[RPBE on r2SCAN geometries] additional titanium atom in the amorphous Ta75Si25 matrix, relaxation started from the biggest holes in the network, averaged over sites (remark: the same calculation in r2SCAN missed its lab check; a learned potential made the glass; single hops understate the barrier to diffusion): min Em (single hop) = 1.13 eV, E_sol(TS) of the lowest-barrier hop, ref. bulk Ti = 2.14 eV
[RPBE on r2SCAN geometries] additional rhodium atom in the amorphous Ta40W35Si25 matrix, relaxation started from the biggest holes in the network, averaged over sites (remark: the same calculation in r2SCAN missed its lab check; a learned potential made the glass; other atoms move most in some hops; the glass settled further at some sites; single hops understate the barrier to diffusion): min Em (single hop) = 1.26 eV, E_sol(TS) of the lowest-barrier hop, ref. bulk Rh = 0.83 eV
[DFT-r2SCAN] additional tungsten atom in the amorphous W4N matrix, relaxation started from the biggest holes in the network, averaged over sites (remark: this method missed its lab check; a learned potential made the glass; single hops understate the barrier to diffusion): min Em (single hop) = 1.42 eV, E_sol(TS) of the lowest-barrier hop, ref. bulk W = 3.17 eV
[PBEsol on r2SCAN geometries] additional platinum atom in the amorphous Ti37Al27C36 matrix, relaxation started from the biggest holes in the network, averaged over sites (remark: the same calculation in r2SCAN missed its lab check; a learned potential made the glass; single hops understate the barrier to diffusion): min Em (single hop) = 0.79 eV, E_sol(TS) of the lowest-barrier hop, ref. bulk Pt = -0.77 eV
[DFT-r2SCAN] additional copper atom in the amorphous WSi2 matrix, relaxation started from the biggest holes in the network, averaged over sites (remark: this method missed its lab check; a learned potential made the glass; other atoms move most in some hops; some hops don't start from their lowest state; single hops understate the barrier to diffusion): min Em (single hop) = 0.74 eV, E_sol(TS) of the lowest-barrier hop, ref. bulk Cu = 0.77 eV
[DFT-r2SCAN] additional aluminum atom in the amorphous Ta2N matrix, relaxation started from the biggest holes in the network, averaged over sites (remark: this method missed its lab check; a learned potential made the glass; a lower path may be missing; other atoms move most in some hops; the glass settled further at some sites; single hops understate the barrier to diffusion): min Em (single hop) = 1.97 eV, E_sol(TS) of the lowest-barrier hop, ref. bulk Al = 2.00 eV
[PBEsol on r2SCAN geometries] additional aluminum atom in the amorphous Ni55W45 matrix, relaxation started from the biggest holes in the network, averaged over sites (remark: the same calculation in r2SCAN missed its lab check; a learned potential made the glass; other atoms move most in some hops; single hops understate the barrier to diffusion): min Em (single hop) = 2.24 eV
[PBEsol on r2SCAN geometries] additional rhodium atom in the amorphous W50Si20N30 matrix, relaxation started from the biggest holes in the network, averaged over sites (remark: the same calculation in r2SCAN missed its lab check; a learned potential made the glass; single hops understate the barrier to diffusion): min Em (single hop) = 1.46 eV, E_sol(TS) of the lowest-barrier hop, ref. bulk Rh = 1.53 eV
[PBEsol on r2SCAN geometries] additional tungsten atom in the amorphous TaB2 matrix, relaxation started from the biggest holes in the network, averaged over sites (remark: the same calculation in r2SCAN missed its lab check; a learned potential made the glass; the glass settled further at some sites; other atoms move most in some hops; single hops understate the barrier to diffusion): min Em (single hop) = 2.96 eV, E_sol(TS) of the lowest-barrier hop, ref. bulk W = 3.25 eV
[DFT-r2SCAN] additional tantalum atom in the amorphous TaN matrix, relaxation started from the biggest holes in the network, averaged over sites (remark: this method missed its lab check; a learned potential made the glass; other atoms move most in some hops; single hops understate the barrier to diffusion): min Em (single hop) = 1.91 eV, E_sol(TS) of the lowest-barrier hop, ref. bulk Ta = 2.27 eV
[RPBE on r2SCAN geometries] additional tantalum atom in the amorphous Ta50C25N25 matrix, relaxation started from the biggest holes in the network, averaged over sites (remark: the same calculation in r2SCAN missed its lab check; a learned potential made the glass; a lower path may be missing; the glass settled further at some sites; other atoms move most in some hops; single hops understate the barrier to diffusion): min Em (single hop) = 2.50 eV, E_sol(TS) of the lowest-barrier hop, ref. bulk Ta = 2.30 eV
[PBEsol on r2SCAN geometries] additional tungsten atom in the amorphous Ta50Si20N30 matrix, relaxation started from the biggest holes in the network, averaged over sites (remark: the same calculation in r2SCAN missed its lab check; a learned potential made the glass; the glass settled further at some sites; single hops understate the barrier to diffusion): min Em (single hop) = 1.61 eV, E_sol(TS) of the lowest-barrier hop, ref. bulk W = 2.41 eV
[RPBE on r2SCAN geometries] additional hafnium atom in the amorphous Ta36Si14N50 matrix, relaxation started from the biggest holes in the network, averaged over sites (remark: the same calculation in r2SCAN missed its lab check; a learned potential made the glass; the glass settled further at some sites; single hops understate the barrier to diffusion): min Em (single hop) = 2.55 eV, E_sol(TS) of the lowest-barrier hop, ref. bulk Hf = 0.88 eV
[PBEsol on r2SCAN geometries] additional tungsten atom in the amorphous TiN matrix, relaxation started from the biggest holes in the network, averaged over sites (remark: the same calculation in r2SCAN missed its lab check; a learned potential made the glass; the glass settled further at some sites; single hops understate the barrier to diffusion): min Em (single hop) = 2.12 eV, E_sol(TS) of the lowest-barrier hop, ref. bulk W = 3.15 eV
[RPBE on r2SCAN geometries] additional germanium atom in the amorphous TiN matrix, relaxation started from the biggest holes in the network, averaged over sites (remark: the same calculation in r2SCAN missed its lab check; a learned potential made the glass; other atoms move most in some hops; the glass settled further at some sites; single hops understate the barrier to diffusion): min Em (single hop) = 1.03 eV, E_sol(TS) of the lowest-barrier hop, ref. bulk Ge = 2.30 eV
[RPBE on r2SCAN geometries] additional sodium atom in the amorphous W2N matrix, relaxation started from the biggest holes in the network, averaged over sites (remark: the same calculation in r2SCAN missed its lab check; a learned potential made the glass; other atoms move most in some hops; single hops understate the barrier to diffusion): min Em (single hop) = 1.58 eV, E_sol(TS) of the lowest-barrier hop, ref. bulk Na = 2.67 eV
[PBEsol on r2SCAN geometries] an extra Ti atom in amorphous Ru80P20, relaxed from the largest voids, mean over sites (remark: the same calculation in r2SCAN missed its lab check; a learned potential made the glass; other atoms move most in some hops; single hops understate the barrier to diffusion): min Em (single hop) = 1.87 eV
[PBEsol on r2SCAN geometries] additional molybdenum atom in the amorphous ZrB2 matrix, relaxation started from the biggest holes in the network, averaged over sites (remark: the same calculation in r2SCAN missed its lab check; a learned potential made the glass; some hops end in hardly any well; single hops understate the barrier to diffusion): min Em (single hop) = 2.80 eV, E_sol(TS) of the lowest-barrier hop, ref. bulk Mo = 2.98 eV
[DFT-r2SCAN] an extra Na atom in amorphous WN, relaxed from the largest voids, mean over sites (remark: this method missed its lab check; a learned potential made the glass; other atoms move most in some hops; single hops understate the barrier to diffusion): min Em (single hop) = 2.60 eV, E_sol(TS) of the lowest-barrier hop, ref. bulk Na = 2.26 eV
[DFT-r2SCAN] additional tungsten atom in the amorphous Ru80P20 matrix, relaxation started from the biggest holes in the network, averaged over sites (remark: this method missed its lab check; a learned potential made the glass; some hops don't start from their lowest state; single hops understate the barrier to diffusion): min Em (single hop) = 1.44 eV
[RPBE on r2SCAN geometries] additional ruthenium atom in the amorphous W64B20N16 matrix, relaxation started from the biggest holes in the network, averaged over sites (remark: the same calculation in r2SCAN missed its lab check; a learned potential made the glass; single hops understate the barrier to diffusion): min Em (single hop) = 1.81 eV, E_sol(TS) of the lowest-barrier hop, ref. bulk Ru = 2.48 eV
[RPBE on r2SCAN geometries] additional hafnium atom in the amorphous Ti37Al27C36 matrix, relaxation started from the biggest holes in the network, averaged over sites (remark: the same calculation in r2SCAN missed its lab check; a learned potential made the glass; single hops understate the barrier to diffusion): min Em (single hop) = 1.74 eV, E_sol(TS) of the lowest-barrier hop, ref. bulk Hf = 1.49 eV
[RPBE on r2SCAN geometries] additional aluminum atom in the amorphous Pd80Si20 matrix, relaxation started from the biggest holes in the network, averaged over sites (remark: the same calculation in r2SCAN missed its lab check; a learned potential made the glass; other atoms move most in some hops; single hops understate the barrier to diffusion): min Em (single hop) = 0.55 eV
[PBEsol on r2SCAN geometries] additional potassium atom in the amorphous Ta36Si14N50 matrix, relaxation started from the biggest holes in the network, averaged over sites (remark: the same calculation in r2SCAN missed its lab check; a learned potential made the glass; the glass settled further at some sites; single hops understate the barrier to diffusion): min Em (single hop) = 2.27 eV, E_sol(TS) of the lowest-barrier hop, ref. bulk K = 3.11 eV